With r²SCAN, we obtain for LiLuSn intermetallic (space group P63mc, #186) a Lu 5d electron count per atom (filled states) of 2.1, an occupied Lu 5d band center relative to the Fermi level of -2.12 eV, a Lu 4f electron count per atom (filled states) of 14, an occupied Lu 4f band center relative to the Fermi level of -5.43 eV, a Sn 5s electron count per atom (filled states) of 1.3 and an occupied Sn 5s band center relative to the Fermi level of -7.49 eV.
Calculations on C17H11N5O2 (space group P-1, #2) with r2SCAN+rVV10 yield a N 2p electron count per atom (filled states) of 2.8 and a N 2p-band center vs. VBM (occupied states) of -4.92 eV.
Calculations on Mo3Cr3Si2 (molybdenum chromium silicide) (space group R32, #155) with r²SCAN yield a Mo 4d electron count per atom (filled states) of 5.4, an occupied Mo 4d band center relative to the Fermi level of -3.14 eV, a Cr 3d electron count per atom (filled states) of 5.2, an occupied Cr 3d band center relative to the Fermi level of -2.38 eV, a Si 3p electron count per atom (filled states) of 2.9 and an occupied Si 3p band center relative to the Fermi level of -4.41 eV.
With r²SCAN, we obtain for Sc2Co2Ge (space group Immm) a Sc 3d electron count per atom (filled states) of 1.9, an occupied Sc 3d band center relative to the Fermi level of -1.90 eV, a Co 3d electron count per atom (filled states) of 7.9, an occupied Co 3d band center relative to the Fermi level of -1.98 eV, a Ge 4s electron count per atom (filled states) of 1.4 and an occupied Ge 4s band center relative to the Fermi level of -9.28 eV.
With r²SCAN, we obtain for Mg8InGa2 intermetallic (space group P-1, #2) an In 5s electron count per atom (filled states) of 1.6, an occupied In 5s band center relative to the Fermi level of -5.59 eV, an In 5p electron count per atom (filled states) of 3.3, an occupied In 5p band center relative to the Fermi level of -2.85 eV, a Ga 4s electron count per atom (filled states) of 1.7 and an occupied Ga 4s band center relative to the Fermi level of -6.04 eV.
Calculations on BaHg2F6 (space group P-31m) with r²SCAN yield a Ba 5p electron count per atom (filled states) of 5.9, a Ba 5p-band center vs. VBM (occupied states) of -9.45 eV, a Hg 5d electron count per atom (filled states) of 9.9, a Hg 5d-band center vs. VBM (occupied states) of -3.59 eV, a F 2p electron count per atom (filled states) of 5.8 and a F 2p-band center vs. VBM (occupied states) of -2.14 eV.
Calculations on CePtAl intermetallic (space group Pnma, #62) with r²SCAN yield an Al 3p electron count per atom (filled states) of 2.0 and an occupied Al 3p band center relative to the Fermi level of -2.84 eV.
With r²SCAN, we obtain for Y4PdAl12 (space group Im-3m) an Y 4d electron count per atom (filled states) of 2.5, an occupied Y 4d band center relative to the Fermi level of -2.48 eV, a Pd 4d electron count per atom (filled states) of 9.3, an occupied Pd 4d band center relative to the Fermi level of -4.37 eV, an Al 3p electron count per atom (filled states) of 2.1 and an occupied Al 3p band center relative to the Fermi level of -3.32 eV.